When Bi2 C6 Cs2 Te2 Zr9 [R-3] is calculated with DFT-PBEsol, the surface energy for the energetically favored orientation and termination is 0.05 J/m^2 and the work function Φ for the most stable facet and termination is 1.24 eV.

We ran DFT-r2SCAN on Al3 Mn4 [C2/m] and found that its surface energy for the energetically favored orientation and termination is 1.43 J/m^2, its work function Φ for the most stable facet and termination is 4.16 eV and its Al fraction of the lowest-energy surface in top view is 71 %.

When Ba1 N9 Y2 Zr6 [C2/m] is calculated with DFT-r2SCAN, the surface energy for the energetically favored orientation and termination is 0.74 J/m^2.

When Ba5La3Sb6 [Pc] is calculated with r²SCAN+rVV10, the surface energy for the energetically favored orientation and termination is 0.69 J/m^2.

We ran DFT-r2SCAN on Ir1 Zr2 [I4/mcm] (element: Ir) and found that its surface energy for the energetically favored orientation and termination is 1.80 J/m^2, its work function Φ for the most stable facet and termination is 3.22 eV and its Ir fraction of the lowest-energy surface in top view is 24 %.

We ran DFT-r2SCAN on La3 N4 Th1 [Pm-3m] and found that its surface energy for the energetically favored orientation and termination is 0.55 J/m^2 and its work function Φ for the most stable facet and termination is 1.39 eV.

When Ba5 Hf4 N10 Ta1 [P4/n] is calculated with DFT-r2SCAN, the surface energy for the energetically favored orientation and termination is 0.43 J/m^2.

We ran DFT-r2SCAN on N8 Sc7 Th1 [Fm-3m] and found that its surface energy for the energetically favored orientation and termination is 0.82 J/m^2 and its work function Φ for the most stable facet and termination is 1.52 eV.

We ran r²SCAN+rVV10 on Ba1 Ru2 Sc2 Sn1 Y2 [Cmcm] and found that its surface energy for the energetically favored orientation and termination is 0.39 J/m^2 and its work function Φ for the most stable facet and termination is 2.09 eV.

When NbTe4 (niobium tetratelluride) [P4/mcc] is calculated with r²SCAN+rVV10, the surface energy for the energetically favored orientation and termination is 0.26 J/m^2 and the work function Φ for the most stable facet and termination is 4.85 eV.

When As1 Sc4 Se3 [I4/mmm] is calculated with DFT-r2SCAN, the surface energy for the energetically favored orientation and termination is 0.48 J/m^2 and the work function Φ for the most stable facet and termination is 2.97 eV.

When Al5 Ba2 Mg1 Si2 [P-4m2] is calculated with DFT-r2SCAN, the surface energy for the energetically favored orientation and termination is 0.69 J/m^2.